InCsH [R-3m] by r²SCAN+rVV10 → field gradient Vzz (Cs) 1.41 ×10²¹ V/m², field gradient's asymmetry (Cs) 0.00, quadrupole coupling size (Cs) 0.117 MHz, highest NQR line (Cs) 0.025 MHz, field gradient Vzz (In) 4.18 ×10²¹ V/m², field gradient's asymmetry (In) 0.00
Ti3TaTe8 [R-3m] by r²SCAN+rVV10 → field gradient Vzz (Ti) -3.39 ×10²¹ V/m², field gradient's asymmetry (Ti) 0.21, quadrupole coupling size (Ti) 20.3 MHz, highest NQR line (Ti) 4.32 MHz, field gradient Vzz (Ta) -16.9 ×10²¹ V/m², field gradient's asymmetry (Ta) 0.00
Mn8PoO16 [P-1] by r²SCAN+U → field gradient Vzz (Po) -337 ×10²¹ V/m², field gradient's asymmetry (Po) 0.02
NaPdInF6 [P-31c] by DFT (r2SCAN) → field gradient Vzz (Na) 0.32 ×10²¹ V/m², field gradient's asymmetry (Na) 0.00, quadrupole coupling size (Na) 0.802 MHz, highest NQR line (Na) 0.401 MHz, field gradient Vzz (In) 5.57 ×10²¹ V/m², field gradient's asymmetry (In) 0.00
GeSi3 [P-4m2] by DFT (r2SCAN) → field gradient Vzz (Ge) -0.026 ×10²¹ V/m², field gradient's asymmetry (Ge) 0.00, quadrupole coupling size (Ge) 0.123 MHz, highest NQR line (Ge) 0.020 MHz
DyRu2SiC [Cmcm] by DFT (r2SCAN) → field gradient Vzz (C) -2.85 ×10²¹ V/m², field gradient's asymmetry (C) 0.29
Sn4PdRhCa2 [Amm2] by DFT (r2SCAN) → field gradient Vzz (Rh) -3.76 ×10²¹ V/m², field gradient's asymmetry (Rh) 0.70, field gradient Vzz (Pd) -2.36 ×10²¹ V/m², field gradient's asymmetry (Pd) 0.63, quadrupole coupling size (Pd) 37.6 MHz, highest NQR line (Pd) 10.6 MHz
Cu2CsH3 [Cmcm] by DFT (r2SCAN) → field gradient Vzz (Cs) 5.20 ×10²¹ V/m², field gradient's asymmetry (Cs) 0.98, quadrupole coupling size (Cs) 0.431 MHz, highest NQR line (Cs) 0.083 MHz, field gradient Vzz (Cu) 7.48 ×10²¹ V/m², field gradient's asymmetry (Cu) 0.96
Mg3Pd12Sn [P4/mmm] by DFT (r2SCAN) → field gradient Vzz (Sn) -0.91 ×10²¹ V/m², field gradient's asymmetry (Sn) 0.00
AgIr2Sc3 [P4/mmm] by DFT (r2SCAN) → field gradient Vzz (Ag) 2.59 ×10²¹ V/m², field gradient's asymmetry (Ag) 0.00
CuAgF3 [P21/c] by r²SCAN+U → field gradient Vzz (Ag) 7.24 ×10²¹ V/m², field gradient's asymmetry (Ag) 0.64, field gradient Vzz (Cu) -21.8 ×10²¹ V/m², field gradient's asymmetry (Cu) 0.59, quadrupole coupling size (Cu) 116 MHz, highest NQR line (Cu) 61.3 MHz
GaCo2Sr2C [Immm] by DFT (r2SCAN) → field gradient Vzz (C) -3.67 ×10²¹ V/m², field gradient's asymmetry (C) 0.03